Computed values

the reaction Mo(CH2CHCH2)Cp(CO)2* + O* → Mo(CH2CHCH)Cp(CO)2* + OH* on Mo(110) precovered with 9.1 O per nm², 1.75 nm² cell by RPBE//rev-vdW-DF2 (remark: the layer rearranges into a higher form than its reference, and a lower one may exist; the clean surface's cell may differ in width; it binds differently on the clean surface) → TS energy shift, covered minus clean surface, gas-referenced 2.84 eV
the reaction Ru(Me-amd)2(CO)2* → Ru(Me-amd)(CO)2* + Me-amd* on Al-terminated RuAl(100) precovered with 2.5 CH3 per nm², 1.61 nm² cell, Me-amd: N,N'-dimethylacetamidinate by r2SCAN+rVV10//rev-vdW-DF2 (remark: the same calculation in rev-vdW-DF2 missed its lab check on clean surfaces' barriers; the barrier may be far too high, as the path may not begin at the reactant's lowest pose; the clean surface was searched harder than the layer; DFT didn't follow the whole path; the clean surface's value is doubtful; it binds differently on the clean surface) → TS energy shift, covered minus clean surface, gas-referenced -0.77 eV
conversion of adsorbed HCOOH to adsorbed CHOH plus adsorbed oxygen on Ir(211) covered beforehand by 1.6 hfac per nm², 1.82 nm² cell, hfac: hexafluoroacetylacetonate by rev-vdW-DF2 (remark: this method missed its lab check on clean surfaces' barriers; the clean surface's cell may differ in width) → TS energy shift, covered minus clean surface, gas-referenced 0.00 eV
conversion of adsorbed (CH3)2NNH2 to adsorbed CH3N(CH2)NH2 plus adsorbed hydrogen on Rh(111) covered beforehand by 1.3 hfac per nm², 1.57 nm² cell, hfac: hexafluoroacetylacetonate by optB88-vdW//rev-vdW-DF2 (remark: the same calculation in rev-vdW-DF2 missed its lab check on clean surfaces' barriers; the clean surface's cell may differ in width) → TS energy shift, covered minus clean surface, gas-referenced -0.58 eV
the reaction Ru(cymene)(tmm)* + O* → Ru(CH2C(CH)CH2)(cymene)* + OH* on Ru(0001) precovered with 5.0 O per nm², 1.59 nm² cell, cymene: p-cymene, tmm: trimethylenemethane by RPBE//rev-vdW-DF2 (remark: the clean surface's cell may differ in width) → TS energy shift, covered minus clean surface, gas-referenced 0.60 eV
reaction Ni(EtCp)2* → Ni(cyclo[C(CHCH3)CHCHCHCH])(EtCp)* + H* on Ni/Si-terminated NiSi(111) precovered with 2.6 Si per nm², 1.54 nm² cell by r2SCAN+rVV10//rev-vdW-DF2 (remark: the same calculation in rev-vdW-DF2 missed its lab check on clean surfaces' barriers; the clean surface was searched harder than the layer) → TS energy shift, covered minus clean surface, gas-referenced 0.42 eV
H transfer to the surface (N(CH3)2* → CH3NCH2* + H*) on the Si-terminated Mo3Si(110) slab with a preadsorbed O layer of 11.8 atoms nm⁻², 1.35 nm² cell by RPBE//rev-vdW-DF2 (remark: the layer has a lower arrangement that the search missed; the surface itself rearranges) → TS energy shift, covered minus clean surface, gas-referenced -0.19 eV
the reaction TiCpCl3* → TiCpCl2* + Cl* on Al-terminated γ-TiAl(110) precovered with 6.6 H per nm², 1.37 nm² cell by rev-vdW-DF2 (remark: this method missed its lab check on clean surfaces' barriers; counts from the reactant's rearranged layer; the top may be too high, as its layer is in a higher form than the reactant's; it binds differently on the clean surface; the clean surface's value is doubtful) → TS energy shift, covered minus clean surface, gas-referenced -0.88 eV